Simulation summary

Calculations on AlCl₃/Cu₂O(111), clean surface (molecular adsorbate, areal density 0.81 nm⁻²) with r2SCAN+rVV10 (remark: not checked against measurements; distant slab atoms move, so it may depend on the cell's size; counts from the monomer, though the vapour can be largely dimers; the surface is metastable, as it has a lower form) yield an adsorption energy (negative if bound) of -3.43 eV.
Calculations on HF adsorbed on zinc-blende ZnS(110), with one H2S for each top Zn, a third of them split into SH and H (coverage 0.82 per nm², intact) with ωB97M-V//r2SCAN+rVV10 (remark: not checked against measurements; the surface is metastable, as it has a lower form) yield an adsorption energy (negative if bound) of -0.50 eV.
With rev-vdW-DF2//r2SCAN+rVV10, we obtain for atomic Cl adsorbed on hydroxylated α-Al2O3(0001), with 5.1 terminal OH and 5.1 bridging OH per nm² (θ = 0.73 nm⁻²) (remark: not checked against measurements) an adsorption energy (negative if bound) of -1.08 eV and an adsorption energy (against half a free Cl2 molecule) of 0.34 eV.
With RPBE//rev-vdW-DF2, we obtain for AlF adsorbed on Al-terminated Al3Ta(110) (remark: the same calculation in rev-vdW-DF2 missed its lab check) an adsorption energy (negative if bound) of -1.17 eV and a formation energy (against Al(s), HF(g) and H2(g)) of -1.12 eV.
With r2SCAN+rVV10, we obtain for Hf(NEt2)4 adsorbed on α-cristobalite SiO2(101) with 4.9 single silanols per nm² (molecular adsorbate, areal density 0.61 nm⁻²) (remark: this method missed its lab check; at best metastable, as a reacted form is lower in r2SCAN+rVV10) an adsorption energy (negative if bound) of -1.19 eV.
With rev-vdW-DF2//r2SCAN+rVV10, we obtain for RuCp2 adsorbed on chlorinated monoclinic HfO2(-111), with 2.3 terminal Cl and 6.9 bridging Cl per nm² (coverage 0.76 per nm², intact) (remark: not checked against measurements) an adsorption energy (negative if bound) of -0.43 eV.
With r2SCAN+rVV10, we obtain for ZrCl₄ on Ru(0001) precovered with 0.25 ML O in hcp sites, (2×2) cell (molecular adsorbate, areal density 0.99 nm⁻²) (remark: not checked against measurements) an adsorption energy (negative if bound) of -2.89 eV.
Calculations on SiH₃OH(ads) on Si-terminated WSi₂(112), tetragonal phase with r2SCAN+rVV10//rev-vdW-DF2 (remark: the same calculation in rev-vdW-DF2 missed its lab check) yield an adsorption energy (negative if bound) of -0.72 eV and a formation energy (against H2O(g), SiH4(g) and H2(g)) of -1.40 eV.